Task: estimate the RPBE + transition-state theory with r2SCAN vibrations result for Al₃Hf (I4/mmm) (0.2 at.% excess Hf, D022 structure) (remark: the same calculation in r2SCAN missed its lab check on diffusion in compounds; a lower path may exist).
Answer: activation energy for net-transport (non-tracer) diffusion of Hf along the c axis at 300 °C 3.01 eV, base-10 logarithm of the net-transport diffusion coefficient of hafnium along [001], as distinct from its tracer value, in cm²/s at 100 °C -43.4, base-10 logarithm of the net-transport diffusion coefficient of hafnium along [001], as distinct from its tracer value, in cm²/s at 300 °C -29.2 and base-10 logarithm of the net-transport diffusion coefficient of hafnium along [001], as distinct from its tracer value, in cm²/s at 400 °C -25.3